{"formula": "Cl transport along the Σ5 (001) twist grain boundary in fcc Rh", "xc": "PBEsol", "remark": "the same calculation in r2SCAN missed its lab check; may depend on the cell's width", "energy of the Cl interstitial or interstitialcy above the most stable state of Cl there [eV]": 1.00}